formula  system  theory  remark  result
amorphous SiO2 surface bearing 4.1 OH groups per nm²  reaction O-H* + Ru(cymene)(chd) → O-Ru(chd)(cymene·H)* (Ru(cymene)(chd) = (1,3-cyclohexadiene)(p-cymene)ruthenium) at a full inhibitor layer of (dimethylamino)trimethylsilane (bound by SiMe3(NMe2) + H* → SiC3H9* + C2H7N; 2.8 per nm²), 1.45 nm² surface unit cell  HSE06-D3(BJ)//r²SCAN+rVV10  not checked against measurements; from a constrained structure, not a true saddle; includes a rearrangement of the surface; one patch of a glass that a learned potential made; the slab has a lower form  transition-state energy relative to the separated reactants 4.22 eV; barrier height measured from the adsorbed state 4.95 eV; change in transition-state energy due to the inhibitor (inhibited − uninhibited, most favorable site on each) 3.86 eV
carbon dangling bond (C on a top-layer Si site, with three C neighbors) near the interface between SiO2 and the polar faces of 4H-SiC (model 4)  0.9 Å into the 4H-SiC from interface 1, the Si face, (0001), of 4H-SiC against SiO2, total charge +1, reaction: C-H + H in a bond of the channel → bare C + H2  r²SCAN + harmonic transition-state theory  one path at one site in one model; the bonds that change differ from those named; only H's modes are counted; no tunnelling; the same calculation in HSE06 missed its lab check  H/D KIE for the reverse step at 125 °C 1.3; H/D KIE for the reverse step at 400 °C 1.6
gas-phase dissociation MoCpCl(CO)3 → MoCpCl(CO)2 + CO  -  PBE0-D3(BJ)//ωB97X-D3(BJ)  not checked against measurements; a ground state's spin is unsure  bond dissociation energy at 0 K 1.38 eV
(-111) facet of monoclinic HfO2 hydroxylated to 2.3 terminal and 2.3 bridging OH sites per nm²  band of the O-H stretch of hydrogen-bonded OH bonded to two Hf (the lower in wavenumber of 2 such; one mode per cell) at the reacting site after the step O-H* + HfI4 → O-HfI3* + HI, 1.3 nm² supercell  rev-vdW-DF2  the product may have lower forms  ⟨d⟩ of the stretching bonds 1.019 Å